When wurtzite Al$_{0.67}$Sc$_{0.33}$N with substitutional Mg (8.33% of cations) and substitutional O (8.33% of anions) (zero stress, one Al$_{28}$Sc$_{16}$Mg$_4$N$_{44}$O$_4$ special quasirandom structure (SQS)) is calculated with LDA, the longitudinal sound velocity v$_{33}$^D is 8.32 km s⁻¹.